With HSE, we obtain for MgIn2Se4 (magnesium indium selenide) (P-42m) a theoretical direct band gap of 2.057 eV and a hole effective mass (harmonic mean over directions) of 0.452 m₀. With HSE, we obtain for M-carbon (C) (C2/m) a theoretical direct band gap of 5.836 eV. Experimentally, C (diamond, Fd-3m) has a smallest direct gap of 7.3 eV.